[HSEsol] Pb2GeO4 in Pmc21: theoretical smallest direct gap = 1.013 eV
[DFT-r2SCAN] Sr3NiNb2O9 in P-3m1: density = 5.663 g/cm³, mean distance to the nearest neighbour = 2.129 Å, lattice constant a = 5.640 Å, lattice constant c = 6.933 Å, mean distance from the Nb site to its 6 nearest neighbours = 1.983 Å
[GAM] Sn3S2Se in #15, at the lattice parameters of Pb3S2Se (remark: doubtful: this method may have relaxed the cell to another structure than the given one): theoretical smallest direct gap = 0.186 eV
[MACE-MPA-0 (machine-learned potential)] Y4Pd3Pt in #123: elastic constant C44 = 29.42 GPa, Poisson's ratio (Hill average) = 0.342, longitudinal speed of sound in a polycrystal = 3.877 km/s, transverse speed of sound in a polycrystal = 1.899 km/s, elastic Debye temperature = 227.6 K
[DFT-PBEsol] Hf2WC2N in Imm2: energy of formation = -0.91 eV per atom
[PET-OMAD-S (machine-learned potential)] ZnGeTe2 in #123: elastic constant C44 = 24.23 GPa, Poisson's ratio (Hill average) = 0.272, longitudinal speed of sound in a polycrystal = 3.833 km/s, transverse speed of sound in a polycrystal = 2.144 km/s, elastic Debye temperature = 246.4 K
[HSE06+D3(BJ)] 1T-titanium(IV) sulfide: theoretical band gap = 0.59 eV [experimental value: band gap = 0.3 eV (CdI2 type, single crystal)]
[PET-MAD-S 1.6+D3(BJ) (machine-learned potential)] NbP2 in C2/m, +3% biaxial strain in the (001) plane: volume = 16.4 Å³ per atom
[DFT-r2SCAN] SrAuO2 in #12, [010] axis strained by -1.5%, remaining dimensions unchanged (remark: doubtful): hole mass (harmonic mean over directions) = 1.417 m_e
[DFT-HSE06] Sn3As2Se3Te3 in #12: theoretical band gap = 0.00 eV
[MS-PBEl] Ga4AlAs3Sb2 in #44: hole mass (harmonic mean over directions) = 0.080 m_e
[PET-OMat-S (machine-learned potential)] Ba2Pd4Sn3Bi in #115 (remark: without LO-TO splitting): top optical phonon = 156 cm⁻¹
[EAM (force field)] TaCo5 in #189: lowest optical phonon at the zone centre (negative if imaginary) = 134.6 cm⁻¹
[DFT-PBEsol] Ru6CoNi3 in P4mm, -3.6% biaxial strain in the (001) plane: net moment = 0.09 μB per atom
[PET-MAD-S 1.6 (machine-learned potential)] Nb2MoAl in #221: shear modulus (Hill average) = 57.70 GPa, Young's modulus (Hill average) = 154.3 GPa, highest zone-centre vibration of the computed cell = 312.6 cm⁻¹, energy relative to the Fm-3m order = -2.456 meV/atom, Poisson's ratio (Hill average) = 0.337, longitudinal speed of sound in a polycrystal = 5.542 km/s
[DFT (LDA)] CrNi5C2N2 in Cm: density of states within about 0.2 eV of the Fermi level = 0.588 states/eV per atom